Simulation summary

| Crystal | Space group | System | Method | Remark | Result |
|---|---|---|---|---|---|
| amorphous In-Ga-Zn-O (In:Ga:Zn = 1:2:1) | - | O atom (bonded to 1 In, 1 Ga and 1 Zn; 3.05 Å from the defect) at an O vacancy holding one H (charge +1; as H on metal; the missing O was bonded to 1 In and 2 Ga; nearest metals Ga at 1.8 Å, In at 2.3 Å, Zn at 2.8 Å, Zn at 2.8 Å and Zn at 3.1 Å) | LAK on r2SCAN geometries | such values missed their lab check; a learned potential made the glass | quadrupole coupling C_Q of ¹⁷O 5.01 MHz |
| NbAl3 | No. 139 | vanadium diffusion via vacancies, on the Al sublattice, in a pair with one Al vacancy | DFT (r2SCAN) | not checked against measurements; an upper bound; activation energies built on it missed their lab check | migration barrier (within the (001) plane) 1.41 eV; upper bound on the migration barrier (in all three dimensions) 1.54 eV; top of the highest hop in which the guest moves (above the lowest guest-vacancy pair) 0.90 eV |